DFT results

Q: What does r2SCAN give for MgTl₂Yb (Fm-3m, cubic)?
A: The σ_abs/V for a small spherical nanoparticle in water at λ = 400–700 nm is 21 μm²/μm³ and the σ_abs/V for a small spherical nanoparticle in water at λ = 700–1350 nm is 1.9 μm²/μm³.

Task: estimate the r2SCAN result for NbW₂ (I4/mmm, tetragonal).
Answer: σ_abs/V for a small spherical nanoparticle in water at λ = 400–700 nm 11 μm²/μm³ and σ_abs/V for a small spherical nanoparticle in water at λ = 700–1350 nm 4.1 μm²/μm³